DFT results

With hybrid DFT (HSE06), we obtain for a film with its surfaces parallel to the (11-20) planes of In2AuNi (roughly 8 Å in thickness, outermost In sites occupied by Al) a computed VBM–CBM gap of 0.00 eV.
Calculations on a tetragonal CaBaTe4(100) slab (space group P4/nbm, #125) (3.4 Å slab) with DFT (r2SCAN) yield a computed VBM–CBM gap of 1.02 eV.